[MACE-MPA-0 (machine-learned potential)] Co-Ni-Cu compound Co2NiCu2 in No. 107: bulk modulus K = 173 GPa
[PBEsol] Mn-Fe-Ni-Ga compound MnFe4Ni2Ga in No. 38 (remark: doubtful): bulk modulus K = 187 GPa
[Stillinger-Weber (force field)] HgCdZn2Te2Se2 in No. 5: bulk modulus K = 59 GPa
[PET-OMat-S (machine-learned potential)] AuLaAsH in No. 156: bulk modulus K = 76 GPa
[PET-OMat-S (machine-learned potential)] Cu-Ga-Al compound Cu7GaAl4 in No. 2: bulk modulus K = 115 GPa
[MACE-MPA-0 (machine-learned potential)] LaY5Ni4Au4 in P1: bulk modulus K = 76 GPa
[SevenNet-l3i5 (machine-learned potential)] AlCaAsO in No. 186: bulk modulus K = 55 GPa
[PET-OMAD-S (machine-learned potential)] tungsten ruthenium selenide (W2RuSe4) in No. 2: bulk modulus K = 47 GPa
[r2SCAN] pyrochlore-type In2Si2O7: bulk modulus K = 262 GPa
[MACE-MPA-0 (machine-learned potential)] Mo3Si4Ge2 in No. 5: bulk modulus K = 221 GPa
[r2SCAN] MgY2CrB in P4/mmm: bulk modulus K = 64 GPa
[PET-OMat-S+D3(BJ) (machine-learned potential)] Sb4TeSe5 in Cm: bulk modulus K = 31 GPa